isolated neutral Mg–Hf atom pair, most stable electronic state found, E = 0 for the dissociated atoms
functional: scalar-relativistic ωB97M-V
remark: not checked against measurements; lacks spin-orbit coupling, which matters here
interaction energy (0.9 Å apart): 159.7 eV
interaction energy (1 Å apart): 107.4 eV
interaction energy (1.1 Å apart): 72.06 eV
interaction energy (1.2 Å apart): 48.73 eV
interaction energy (1.3 Å apart): 33.50 eV
interaction energy (1.4 Å apart): 23.37 eV

an isolated pair of neutral Y and Zr atoms, lowest electronic state found, relative to the separate atoms
functional: scalar-relativistic PBE0
remark: not checked against measurements
interaction energy (2.2 Å apart): -1.424 eV
interaction energy (2.4 Å apart): -1.689 eV